Calculated properties

Q: What does DFT (LDA) give for MnFe₃PtCo (#25) (in the unit cell of MnFe₃PtPd) (remark: doubtful)?
A: The net spin moment is 0.98 μ_B/atom.

Task: estimate the CAM-B3LYP result for Li₄In₂Al₂Se₃S₅ (#1).
Answer: calculated energy band gap 6.34 eV